Calculated properties

a (20-25)-oriented Nb7Rh6 surface [R-3m] was studied in r²SCAN, where its workfunction equals 4.42 eV.

Within r²SCAN+rVV10, the (31-1) surface of Bi5CuS8 [C2] is found to have a surface energy per unit area of 0.47 J/m^2.

Within r²SCAN, HfMoTc [Imma] is found to have an average volume per atom of 17.3 Å³ per atom.

cubic cadmium indium sulfide was studied in r²SCAN, where its formation energy per atom equals -0.82 eV/atom.

Within r²SCAN, half-Heusler ZrRhSb (remark: another defect is cheaper) is found to have a formation energy E_f of the most favorable swap defect between two different elements of 5.58 eV.

Within GGA-PBEsol, Sc3Hf5N8 [R-3m] is found to have a total magnetic moment per atom of 0.00 Bohr magnetons per atom.

RhPd2 [I4/mmm] was studied in GGA-PBEsol, where its maximum on-site magnetic moment equals 0.49 Bohr magnetons, its μ0M equals 0.25 T and its abs((N_↑ − N_↓)/(N_↑ + N_↓)) at EF equals 1 %.

TiTa3 [Fm-3m] was studied in r²SCAN, where its average volume per atom equals 17.9 Å³ per atom.